Calculations on a superlattice of alternating (001) layers of perovskite SrTiO3 and LaScO3 (1/1 superlattice, fully relaxed, space group Pc, pseudocubic axes with a ≤ b) with DFT (PBEsol) (remark: not checked against measurements; omits the quantum motion that keeps real SrTiO3 non-polar) yield an average polar shift of Ti in the a direction of 0.116 Å, an average polar shift of Ti in the b direction of 0.116 Å and a mean Ti polar displacement ⟨uc⟩ of 0.017 Å.
Calculations on Hf on Ge's site next to a vacancy of O in α-quartz GeO2 (P3121) (in its lowest form at each charge) with hybrid DFT (HSE06) (remark: the pair may not be bound; not checked against measurements) yield a P_min (q = 0), lowest principal value of the elastic dipole tensor Pij (P > 0 for expansion) of -0.2 eV, an intermediate eigenvalue of the elastic dipole tensor in charge state 0 (positive for lattice expansion) of 0.2 eV and a P1 in the 0 charge state (elastic dipole principal values ordered P1 ≥ P2 ≥ P3, positive for dilatation of the crystal) of 6.3 eV.